DFT results

CuHg2GaS4 in I-4, no. 82
functional: Hartree-Fock+SOC
theoretical energy gap: 7.6 eV

Hf8In in I4/mmm, no. 139
functional: rev-vdW-DF2
theoretical energy gap: 0.0 eV

V2S3 in R-3c, no. 167, at 2 GPa
functional: HSE06 hybrid DFT
theoretical energy gap: 0.0 eV

In3AlBi4 in P-4m2, on the lattice of In3AlSb4
functional: HSE06 hybrid DFT
theoretical energy gap: 0.0 eV

TaNiAl in P-6m2, on the lattice of TaNiGa
functional: WC
theoretical energy gap: 0.0 eV

Pb5SnS5Te in P3m1, no. 156
functional: HISS
remark: doubtful
theoretical energy gap: 0.7 eV

Au4SnSiBi4 in Pm, no. 6, (001) plane strained biaxially by +0.75%
functional: DFT (PBEsol)
theoretical energy gap: 0.0 eV

LiLa2O3H in Immm, no. 71
functional: HSE06 hybrid DFT
theoretical energy gap: 3.2 eV

CsRbMg2P2 in P4mm
functional: DD-r2SCANH
theoretical energy gap: 2.8 eV

ScTiB4 in Immm, no. 71
functional: r2SCAN+SOC
theoretical energy gap: 0.0 eV

AuAsS2 in Pm, no. 6, lattice fixed to that of AuPS2
functional: PBE0
theoretical energy gap: 1.7 eV

ordered Ge0.25Si0.75 in P-6m2, no. 187, (0001) plane strained biaxially by -2%
functional: r2SCAN-L
theoretical energy gap: 0.6 eV

NaIn2GaI4 in P2/m, no. 10
functional: GW (G0W0@r2SCAN)
theoretical energy gap: 2.4 eV

AgCu2 in Immm, no. 71
functional: r2SCAN meta-GGA
remark: doubtful: it relaxed to a cell whose proportions differ from the given one's by over 8%
theoretical energy gap: 0.0 eV

1T-PtSe2 in P-3m1
functional: LDA (VWN)
theoretical energy gap: 0.0 eV
experimental value: PtSe2 (1T, P-3m1): band gap 0.62 eV (film, bilayer, scanning tunneling spectroscopy)

D022 VPt3, [110] axis strained uniaxially by -0.75%
functional: PBEsol+DMFT
theoretical energy gap: 0.0 eV